{"formula": "TaMnB2", "sg": "Pnma", "xc": "r2SCAN", "B0 [GPa]": 251}
{"formula": "K3MoCr2H12", "sg": "C2/m", "xc": "r2SCAN", "B0 [GPa]": 27}
{"formula": "hexagonal Mg4Co5Ru3", "sg": "P-6m2, hexagonal", "xc": "r2SCAN", "B0 [GPa]": 137}
{"formula": "MoMnC", "sg": "Fdd2", "xc": "r2SCAN", "B0 [GPa]": 194}
{"formula": "Mn2AlGe", "sg": "P4/mmm", "xc": "r2SCAN", "B0 [GPa]": 80}
{"formula": "WMo6Re2C9", "sg": "P-62m", "xc": "r2SCAN", "B0 [GPa]": 388}
{"formula": "trigonal Mg3TiO4", "sg": "P-3m1, trigonal", "xc": "r2SCAN+U", "B0 [GPa]": 165}
{"formula": "orthorhombic GaGe3Sb", "sg": "Imma, orthorhombic", "xc": "r2SCAN+rVV10", "B0 [GPa]": 63}
{"formula": "tetragonal SmCo2Be2", "sg": "I4/mmm, tetragonal", "xc": "r2SCAN", "B0 [GPa]": 107}
{"formula": "cubic CsRbPa2Te6", "sg": "Fm-3m, cubic", "xc": "r2SCAN+rVV10", "B0 [GPa]": 44}
{"formula": "YCo2Cu3", "sg": "P6/mmm", "xc": "PBEsol", "B0 [GPa]": 145}
{"formula": "zircon-type HoCrO4", "xc": "r2SCAN+U", "B0 [GPa]": 146}